Calculated properties

According to r2SCAN, a neutral C vacancy (site 5 of 5) in Nb3WVC5 (R3m) (40-atom cell) has a mean outward shift of the defect site's first shell of neighbours of 0.021 Å and a largest shift of a host atom of 0.141 Å.
At the HSE06 level, a neutral antimony antisite on the aluminum site (SbAl) (site 1 of 2) in indium gallium aluminum antimonide In₂GaAl₃Sb₆ (Pmm2) (48-atom cell) shows a mean outward shift of the defect site's first shell of neighbours of 0.263 Å and a largest shift of a host atom of 0.300 Å.
According to r2SCAN, a neutral iron monovacancy (VFe) (site 1 of 2) in Fe₃Co₈Ga₅ intermetallic (R-3m) (48-atom cell) has a mean outward shift of the defect site's first shell of neighbours of -0.005 Å and a largest shift of a host atom of 0.025 Å.
At the r2SCAN level, a neutral cesium monovacancy (VCs) in CsBC₄N₄ (I4₁/a) (40-atom cell) shows a mean outward shift of the defect site's first shell of neighbours of 0.173 Å and a largest shift of a host atom of 0.282 Å.